DFT results

crystal; symmetry; case; functional; remark; result
an extra In atom in amorphous InGaZnO4; -; charge +3, mean over cells; r2SCAN; "not checked against measurements; a learned potential made the glass; a lower path may be missing"; energy barrier to migrate 10 Å from the most stable site 2.89 eV
tetragonal Ti2N; P4_2/mnm; vacancy-mediated Ta diffusion, on the Ti sublattice, in a pair with one Ti vacancy; r2SCAN; -; "magnetic moment of Ta at the transition state 0.0 μB; relaxation volume ΔV_rel at the transition state -0.5 Å3; closest Ta-N contact in the saddle-point configuration 2.01 angstrom; closest Ta-Ti contact in the saddle-point configuration 2.57 angstrom"
reaction CCN(a) → C2(a) + N(a) on RhSi(011) in the MnP structure with Si termination (axes b < a < c); -; -; r²SCAN+rVV10//rev-vdW-DF2; not checked against measurements; reaction energy at infinite separation of the adsorbed species 1.24 eV
perovskite-type BaTiO3; -; (001)-oriented film under +2% biaxial strain, Amm2 phase, pseudocubic axes with a ≤ b; LDA; "not checked against measurements; the cell is polar, so this may be a frozen ferroelectric's response"; ionic contribution to the polarization based on formal charges 25.6 μC/cm²
bare W(110); -; "surface W atom (bonded to 2 H and 10 W; 0.1 Å above the adsorbate-free surface's top heavy atom) beside intact adsorbed H2, coverage 0.88 per nm²"; r²SCAN+rVV10; "partly dissociated, with a bond stretched by over 18%; at best metastable, as a reacted form is lower"; "d(W–H) 1.86 angstrom; minimum W–W bond length 2.74 angstrom; largest bond length d(W–W) 3.17 angstrom"
gaseous SbH2(vinyl); -; name: dihydrido(vinyl)antimony; ωB97M-V//ωB97X-D3(BJ); "not checked against measurements; the ion is at best metastable"; "AEA -0.53 eV; vertical detachment energy of the anion 0.54 eV"
3C polytype of SiC (F-43m) with aluminum substituting for 3.7% of the carbon at a dopant density of 1.8×10²¹ cm⁻³; -; neutral dopants in a periodic supercell, undoped r2SCAN lattice parameters, without SOC; TASK on r²SCAN geometries; "not checked against measurements; one dopant per cell can't show mixed charge states"; number of itinerant carriers in the host bands per dopant 0.00
monoclinic P21/c Hf0.5Zr0.5O2 with 6.25% cation-site Sc doping and 1.56% of O sites vacant for charge compensation; -; on a (001) polar-phase template at +2% epitaxial strain, in its own energetically favored orientation, one Hf15Zr15Sc2O63 quasirandom configuration; r²SCAN+rVV10; -; "crystal density 7.672 g/cm³; effective polar optical phonon frequency 348 cm⁻¹"
the gas-phase dissociative ionization e⁻ + Mo(allyl)(CO)2 → Mo(allyl)(CO) + CO⁺ + 2 e⁻; -; -; PBE0-D3(BJ)//ωB97X-D3(BJ); "not checked against measurements; a ground state's spin is unsure"; thermodynamic threshold (T = 0 K) 15.91 eV
tetragonal (P42/nmc) Hf0.5Zr0.5O2 with Y on 6.25% of the cation sites and compensating vacancies on 1.56% of the O sites; -; clamped to the polar phase's (001) plane at -1% biaxial strain, in its own lowest orientation, one quasi-random Hf15Zr15Y2O63 cell; r²SCAN+rVV10; -; "CN_eff(Y) 7.7; mean bond distance of Y to its bonded neighbours 2.308 angstrom; CN_eff(Hf) 6.5; mean bond distance of Hf to its bonded neighbours 2.130 angstrom; CN_eff(Zr) 6.8; mean bond distance of Zr to its bonded neighbours 2.154 angstrom"
low-density non-crystalline InGaZnO4 (mass density 5.24 g/cm³); -; "O atom (bonded to 1 In, 1 Ga and 1 Zn; 2.89 Å from the defect) at interstitial H (charge -1; as H on metal; nearest metals Ga at 1.6 Å, Ga at 1.8 Å, Ga at 2.6 Å, Zn at 2.7 Å and Zn at 3.4 Å)"; HSE06 on r²SCAN geometries; "such values missed their lab check; a learned potential made the glass; usually not the lowest form at this charge"; NQCC C_Q for ¹⁷O 5.54 MHz
cyclo[CCHCHCHCH] adsorbed on N-terminated ε-TaN(10-11); -; -; optB88-vdW//rev-vdW-DF2; the same calculation in rev-vdW-DF2 missed its lab check; formation energy ΔEf with respect to gaseous CH4 and H2 3.80 eV